Computed values

HSE06+D3(BJ) gives Hf2ZrS2Te2Se2 (C2/m) a D(E) averaged from about 0.4 eV below to about 0.4 eV above EF of 0.105 states/eV per atom.

LAK gives Ga₃NSb₂ (Pmm2) (using the Ga₃NAs₂ cell parameters) a D(E) averaged from about 0.4 eV below to about 0.4 eV above EF of 0.139 states/eV per atom.

HSE gives La2Cu2Al5Ga (Amm2) a D(E) averaged from about 0.4 eV below to about 0.4 eV above EF of 0.246 states/eV per atom, a GH of 60.07 GPa, a modulus of elasticity (Hill average) of 145.6 GPa, a highest zone-center phonon frequency of the computed cell of 331.4 cm-1, an energy of mixing ΔE_mix (reference states: LaCuGa₃ and LaCuAl₃, both in space group I4mm) of -18.49 meV/atom and a Poisson's ratio (Voigt–Reuss–Hill average) of 0.212.

PBEsol+SOC gives MnFeAuC (P2/m) a D(E) averaged from about 0.4 eV below to about 0.4 eV above EF of 0.669 states/eV per atom, a largest on-site spin moment of 2.494 μB and a largest magnitude of the atomic orbital moment μL of 0.040 μB.

DFT-LDA gives Ta₂Al₃Co₃ (C222) a D(E) averaged from about 0.4 eV below to about 0.4 eV above EF of 1.014 states/eV per atom and a largest on-site spin moment of 0.000 μB.

HSE predicts that RuNi₂Al₃ (P4/mmm) has a D(E) averaged from about 0.4 eV below to about 0.4 eV above EF of 0.239 states/eV per atom.

r2SCAN+SOC gives La₂YFe₃Si₆ (C2/m) a D(E) averaged from about 0.4 eV below to about 0.4 eV above EF of 0.703 states/eV per atom.

WC gives silver(II) sulphate (P1̄) ((010)-plane biaxial strain: -1.5%) a D(E) averaged from about 0.4 eV below to about 0.4 eV above EF of 0.337 states/eV per atom, an E_strain of 0.999 meV/atom and a mean in-plane normal stress in the tension-positive convention of -0.737 GPa.

vdW-DF3-opt1 gives LaYMgAl (Imm2) a D(E) averaged from about 0.4 eV below to about 0.4 eV above EF of 0.738 states/eV per atom.

GGA-PBEsol gives SrLaPd6Au4 (Immm) a D(E) averaged from about 0.4 eV below to about 0.4 eV above EF of 0.499 states/eV per atom.

HSE gives Mn₃PtN (P4̄m2) a D(E) averaged from about 0.4 eV below to about 0.4 eV above EF of 0.213 states/eV per atom and a largest on-site spin moment of 3.871 μB.

DFT-LDA predicts that Ag₂ZnGa (Fmmm) has a D(E) averaged from about 0.4 eV below to about 0.4 eV above EF of 0.299 states/eV per atom.

GGA-PBEsol gives Ti₇MnGe₄ (C2/m) ((001)-plane biaxial strain: +0.8%) a D(E) averaged from about 0.4 eV below to about 0.4 eV above EF of 0.735 states/eV per atom, an E_strain of 2.166 meV/atom and a mean in-plane normal stress in the tension-positive convention of 2.735 GPa.

r2SCAN-L gives ZrTa2SiC2 (P63mc) (on the lattice of ZrTa2AlC2) a D(E) averaged from about 0.4 eV below to about 0.4 eV above EF of 0.387 states/eV per atom.

GGA-PBEsol predicts that Sr₂ZnNi₃Si₄N₂ (C222) has a D(E) averaged from about 0.4 eV below to about 0.4 eV above EF of 0.347 states/eV per atom, a GH of 55.05 GPa, a modulus of elasticity (Hill average) of 143.8 GPa, a highest zone-center phonon frequency of the computed cell of 958.8 cm-1, an energy of mixing ΔE_mix (reference states: SrNi₂Si₂N and SrZn₂Si₂N, both in space group I4/mmm) of -3.920 meV/atom and a Poisson's ratio (Voigt–Reuss–Hill average) of 0.306.

rVV10 predicts that niobium(IV) selenide (R3̄m) has a D(E) averaged from about 0.4 eV below to about 0.4 eV above EF of 0.575 states/eV per atom and a highest zone-center phonon frequency of the computed cell of 290.9 cm-1.